Simulation summary

CsNdHgSe3 [Cmcm] was studied in HSE06 hybrid DFT, where its crystal density equals 5.88 g/cm³ and its ΔE vs. competing phases equals -25 meV per atom. Experimentally, CsNdHgSe3 (Cmcm) has a density of 6.219 g/cm³ (orthorhombic, 153 K, calculated from X-ray cell).
cubic Sr5Rh6O18 [Im-3, cubic] was studied in r2SCAN meta-GGA, where its crystal density equals 5.64 g/cm³, its ΔE vs. competing phases equals 127 meV per atom, its E_coh equals 4.77 eV atom⁻¹ and its density of states at the Fermi energy equals 0.09 per eV per atom.
monoclinic Sm2NiCoO6 [P2_1/c, monoclinic] was studied in r2SCAN+U, where its crystal density equals 7.75 g/cm³ and its ΔE vs. competing phases equals -15 meV per atom.
monoclinic Cr5Se8 [C2/m, monoclinic] was studied in r2SCAN meta-GGA, where its crystal density equals 4.96 g/cm³, its ΔE vs. competing phases equals 14 meV per atom, its E_coh equals 3.68 eV atom⁻¹ and its density of states at the Fermi energy equals 0.20 per eV per atom.